Compound	System	Method	Remark	Result
a-InZnO (In:Zn = 5:1)	In atom (neighbours O at 2.06, 2.07, 2.13 and 2.16 Å; H at 1.83 Å; nearest metal Zn at 3.04 Å; 1.83 Å from the defect) at an O vacancy holding two H (charge 0; as two H on metals; the missing O was bonded to 3 In; nearest metals In at 2.0 Å, In at 2.1 Å, In at 2.3 Å, In at 2.8 Å and In at 3.3 Å)	LAK ΔSCF on r2SCAN geometries	not checked against measurements; a learned potential made the glass	In 3d XPS binding energy shift vs. the mean over In atoms in the defect-free film -0.02 eV
amorphous form of InGaZnO4	In atom (neighbours O at 2.07, 2.07, 2.08, 2.19 and 2.37 Å; nearest metal In at 3.21 Å), quenched structure 3, no defects	LAK ΔSCF on r2SCAN geometries	not checked against measurements; a learned potential made the glass	In 3d XPS binding energy shift vs. the mean over In atoms in the defect-free film -0.23 eV
model 2 of the amorphous SiO2/amorphous InGaZnO4 heterostructure	In atom (bonded to 4 O at 2.12 to 2.36 Å and 1 Si at 2.65 Å; 1.9 Å from the defect's centre; 1.1 Å into the amorphous InGaZnO4 from the interface) at an O vacancy (charge 0; 0.4 Å into the amorphous SiO2 from the interface) in a stack	r2SCAN ΔSCF on HSE06 geometries	atoms' shifts narrowly missed their lab check; one small model of the interface; includes a wider rearrangement of the stack	In 3d core-level shift (CLS) referenced to the same atom in the defect-free cell -0.21 eV
amorphous 10:1:1 indium-gallium-zinc oxide	In atom (with a share of the trapped electrons; neighbours O at 2.14, 2.14, 2.15 and 2.16 Å; nearest metal In at 3.13 Å; 1.84 Å from the defect) at an O vacancy (charge 0; the missing O was bonded to 3 In; nearest metals In at 1.8 Å, In at 2.3 Å, In at 2.3 Å, In at 3.1 Å and In at 3.6 Å)	r2SCAN ΔSCF	not checked against measurements; a learned potential made the glass; it may ionize in a larger cell	In 3d XPS binding energy shift vs. the mean over In atoms in the defect-free film -0.69 eV
amorphous 4:1:1 indium-gallium-zinc oxide	metal with a share of the trapped electrons at an O vacancy (charge 0)	HSE06 ΔSCF on r2SCAN geometries	not checked against measurements; a learned potential made the glass; some sites may ionize in a larger cell; some sites aren't minima in HSE06; some sites include a lasting rearrangement of the glass	In 3d BE shift vs. the defect-free film's In mean (average of 16 In sites) -0.37 eV; In 3d BE shift vs. the defect-free film's In mean (lowest of 16 In sites) -0.64 eV; In 3d BE shift vs. the defect-free film's In mean (highest of 16 sites occupied by In) 0.03 eV; 1-sigma scatter of the In 3d core-electron binding energy shift (ΔCEBE) across 16 sites where the atom concerned is indium 0.23 eV; mean In 3d core-level binding-energy shift over the 11 sites bonded to 4 O (relative to the In mean in the defect-free film) -0.43 eV; mean In 3d core-level binding-energy shift over the 3 sites bonded to 5 O (relative to the In mean in the defect-free film) -0.24 eV
amorphous form of In2O3	In atom (neighbours O at 2.11, 2.13, 2.16 and 2.22 Å; H at 1.83 Å; nearest metal In at 3.19 Å; 1.83 Å from the defect) at interstitial H (charge -1; as H on metal; nearest metals In at 1.8 Å, In at 2.2 Å, In at 2.8 Å, In at 3.4 Å and In at 3.5 Å)	r2SCAN ΔSCF	not checked against measurements; a learned potential made the glass; usually not the lowest form at this charge; without the cell's charged background, about 0.2 eV higher per unit of positive charge	In 3d XPS binding energy shift vs. the mean over In atoms in the defect-free film -0.05 eV
amorphous In-Ga oxide (In:Ga = 1:2)	In atom (neighbours O at 2.14, 2.14, 2.18, 2.34, 2.59 and 2.60 Å; H at 1.90 Å; nearest metal In at 3.09 Å; 1.9 Å from the defect) at an O vacancy holding one H (charge +1; as H on metal; the missing O was bonded to 4 In; nearest metals In at 2.1 Å, In at 2.2 Å, In at 2.3 Å, Ga at 3.3 Å and In at 3.6 Å)	r2SCAN ΔSCF	not checked against measurements; a learned potential made the glass; without the cell's charged background, about 0.2 eV higher per unit of positive charge	In 3d XPS binding energy shift vs. the mean over In atoms in the defect-free film 0.64 eV
amorphous In-Ga-Zn oxide (In:Ga:Zn = 5:1:6)	metal atom (of those within 4 Å) whose 1s level changes most at interstitial H (charge +1)	r2SCAN ΔSCF	not checked against measurements; a learned potential made the glass; without the cell's charged background, about 0.2 eV higher per unit of positive charge; some sites include a lasting rearrangement of the glass	In 3d BE shift vs. the defect-free film's In mean (average of 8 In sites) 0.41 eV; In 3d BE shift vs. the defect-free film's In mean (lowest of 8 In sites) 0.08 eV; In 3d BE shift vs. the defect-free film's In mean (highest of 8 sites occupied by In) 0.94 eV; Zn 2p BE shift vs. the defect-free film's Zn mean (average of 8 Zn sites) 0.17 eV; Zn 2p BE shift vs. the defect-free film's Zn mean (lowest of 8 Zn sites) -0.54 eV; Zn 2p BE shift vs. the defect-free film's Zn mean (highest of 8 sites occupied by Zn) 0.60 eV
amorphous 2:1:1 indium-gallium-zinc oxide	In atom (with a share of the trapped electrons; neighbours O at 2.14, 2.21, 2.25 and 2.40 Å; nearest metal Ga at 2.89 Å; 1.68 Å from the defect) at an O vacancy (charge 0; the missing O was bonded to 2 In and 1 Ga; nearest metals Ga at 1.6 Å, In at 1.7 Å, In at 2.2 Å, Zn at 3.8 Å and In at 3.9 Å)	LAK ΔSCF on r2SCAN geometries	not checked against measurements; a learned potential made the glass	In 3d XPS binding energy shift vs. the mean over In atoms in the defect-free film 0.11 eV
amorphous 2:2:1 indium-gallium-zinc oxide	In atom (with a share of the trapped electrons; neighbours O at 2.15, 2.19, 2.20 and 2.20 Å; nearest metal Ga at 2.57 Å; 2.91 Å from the defect) at interstitial H (charge -1; as a hydroxyl; nearest metals Ga at 2.3 Å, In at 2.7 Å, Ga at 2.9 Å, In at 2.9 Å and Ga at 2.9 Å)	LAK ΔSCF on r2SCAN geometries	not checked against measurements; a learned potential made the glass; metals trap two of the electrons, and in HSE06 such forms are almost never as stable as charge +1; without the cell's charged background, about 0.2 eV higher per unit of positive charge	In 3d XPS binding energy shift vs. the mean over In atoms in the defect-free film -0.36 eV
amorphous 3:1:2 indium-gallium-zinc oxide	In atom (neighbours O at 2.08, 2.09, 2.12, 2.14, 2.26 and 2.27 Å; nearest metal In at 3.13 Å; 2.58 Å from the defect) at interstitial H (charge +1; as a hydroxyl; nearest metals In at 2.4 Å, In at 2.6 Å, In at 2.8 Å, In at 2.9 Å and In at 3.4 Å)	r2SCAN ΔSCF	not checked against measurements; a learned potential made the glass; without the cell's charged background, about 0.2 eV higher per unit of positive charge	In 3d XPS binding energy shift vs. the mean over In atoms in the defect-free film -0.36 eV
amorphous In-Ga-Zn oxide (In:Ga:Zn = 5:1:3)	In atom (neighbours O at 1.99, 2.09, 2.15, 2.17 and 2.23 Å; nearest metal Zn at 2.93 Å; 2.33 Å from the defect) at an O vacancy (charge +2; the missing O was bonded to 3 In and 1 Zn; nearest metals In at 2.3 Å, In at 2.3 Å, Zn at 2.6 Å, In at 2.6 Å and In at 3.7 Å)	LAK ΔSCF on r2SCAN geometries	not checked against measurements; a learned potential made the glass; without the cell's charged background, about 0.2 eV higher per unit of positive charge	In 3d XPS binding energy shift vs. the mean over In atoms in the defect-free film 0.08 eV
amorphous 4:2:3 indium-gallium-zinc oxide	In atom (neighbours O at 2.07, 2.08, 2.10 and 2.13 Å; nearest metal Ga at 3.12 Å; 2.49 Å from the defect) at interstitial H (charge +1; as a hydroxyl; nearest metals Zn at 2.4 Å, In at 2.5 Å, Zn at 2.5 Å, In at 2.6 Å and In at 2.6 Å)	HSE06 ΔSCF on r2SCAN geometries	not checked against measurements; a learned potential made the glass; without the cell's charged background, about 0.2 eV higher per unit of positive charge	In 3d XPS binding energy shift vs. the mean over In atoms in the defect-free film 0.40 eV
a-InZnO (In:Zn = 1:5)	In atom (neighbours O at 2.12, 2.17, 2.20 and 2.33 Å; H at 1.73 Å; nearest metal Zn at 3.02 Å; 1.73 Å from the defect) at an O vacancy holding one H (charge -1; as H on metal; the missing O was bonded to 3 In; nearest metals In at 2.1 Å, In at 2.1 Å, In at 2.3 Å, In at 3.5 Å and Zn at 3.5 Å)	r2SCAN ΔSCF	not checked against measurements; a learned potential made the glass; it may ionize in a larger cell; metals trap two of the electrons, and in HSE06 such forms are almost never as stable as charge +1; without the cell's charged background, about 0.2 eV higher per unit of positive charge	In 3d XPS binding energy shift vs. the mean over In atoms in the defect-free film -0.05 eV
HfO2 on indium-terminated (001) InAs	In atom (bonded to 4 As at 2.64 to 2.66 Å; 6.6 Å into the InAs from the interface) in a stack	HSE06 ΔSCF	atoms' shifts narrowly missed their lab check; one small model of the interface	In 3d chemical shift from the average binding energy in the bulk-like region of the InAs 0.02 eV
amorphous In-Ga-Zn oxide (In:Ga:Zn = 1:1:2)	In atom (with a share of the trapped electrons; neighbours O at 2.10, 2.20 and 2.21 Å; nearest metal In at 2.86 Å; 1.7 Å from the defect) at an O vacancy holding one H (charge -1; as H on metal; the missing O was bonded to 1 In, 1 Ga and 2 Zn; nearest metals In at 1.7 Å, In at 2.1 Å, Zn at 2.2 Å, Ga at 2.7 Å and Zn at 3.2 Å)	r2SCAN ΔSCF	not checked against measurements; a learned potential made the glass; metals trap two of the electrons, and in HSE06 such forms are almost never as stable as charge +1; includes a lasting rearrangement of the glass; without the cell's charged background, about 0.2 eV higher per unit of positive charge	In 3d XPS binding energy shift vs. the mean over In atoms in the defect-free film -0.16 eV
amorphous 3:2:1 indium-gallium-zinc oxide	nearest metal to an H on metal at an O vacancy holding one H (charge +1)	r2SCAN ΔSCF	not checked against measurements; a learned potential made the glass; without the cell's charged background, about 0.2 eV higher per unit of positive charge; some sites include a lasting rearrangement of the glass	In 3d BE shift vs. the defect-free film's In mean (average of 5 In sites) 0.19 eV; In 3d BE shift vs. the defect-free film's In mean (lowest of 5 In sites) -0.02 eV; In 3d BE shift vs. the defect-free film's In mean (highest of 5 sites occupied by In) 0.81 eV
amorphous 1:3:2 indium-gallium-zinc oxide	metal with a share of the trapped electrons at interstitial H (charge -1; with two electrons trapped on metals)	r2SCAN ΔSCF	not checked against measurements; a learned potential made the glass; without the cell's charged background, about 0.2 eV higher per unit of positive charge; some sites may ionize in a larger cell; some sites include a lasting rearrangement of the glass; most sites are probably less stable than at charge +1	In 3d BE shift vs. the defect-free film's In mean (average of 14 In sites) -0.55 eV; In 3d BE shift vs. the defect-free film's In mean (lowest of 14 In sites) -0.90 eV; In 3d BE shift vs. the defect-free film's In mean (highest of 14 sites occupied by In) -0.22 eV; mean In 3d core-level binding-energy shift over the 5 sites bonded to 3 O (relative to the In mean in the defect-free film) -0.65 eV; mean In 3d core-level binding-energy shift over the 6 sites bonded to 4 O (relative to the In mean in the defect-free film) -0.43 eV
amorphous 3:1:1 indium-gallium-zinc oxide	In atom (neighbours O at 2.08, 2.12, 2.17, 2.17 and 2.18 Å; nearest metal In at 3.24 Å; 2.22 Å from the defect) at an O vacancy (charge +2; the missing O was bonded to 2 In and 1 Ga; nearest metals Ga at 1.9 Å, In at 2.2 Å, In at 2.2 Å, In at 3.4 Å and In at 3.8 Å)	r2SCAN ΔSCF	not checked against measurements; a learned potential made the glass; includes a lasting rearrangement of the glass; without the cell's charged background, about 0.2 eV higher per unit of positive charge	In 3d XPS binding energy shift vs. the mean over In atoms in the defect-free film 0.16 eV
a-InZnO (In:Zn = 2:1)	In atom (neighbours O at 2.07, 2.07, 2.11, 2.16 and 2.36 Å; nearest metal Zn at 3.11 Å; 2.34 Å from the defect) at an O vacancy (charge +2; the missing O was bonded to 4 In; nearest metals In at 2.0 Å, In at 2.1 Å, In at 2.3 Å, In at 2.6 Å and In at 3.4 Å)	r2SCAN ΔSCF	not checked against measurements; a learned potential made the glass; without the cell's charged background, about 0.2 eV higher per unit of positive charge	In 3d XPS binding energy shift vs. the mean over In atoms in the defect-free film 0.15 eV
amorphous In-Ga-Zn oxide (In:Ga:Zn = 2:1:2)	In atom (neighbours O at 2.11, 2.18, 2.18, 2.39, 2.40 and 2.44 Å; nearest metal Zn at 3.06 Å; 2.57 Å from the defect) at an O vacancy (charge +2; the missing O was bonded to 2 In, 1 Ga and 1 Zn; nearest metals Ga at 2.1 Å, Zn at 2.4 Å, In at 2.4 Å, In at 2.6 Å and Ga at 3.2 Å)	r2SCAN ΔSCF	not checked against measurements; a learned potential made the glass; without the cell's charged background, about 0.2 eV higher per unit of positive charge	In 3d XPS binding energy shift vs. the mean over In atoms in the defect-free film 0.79 eV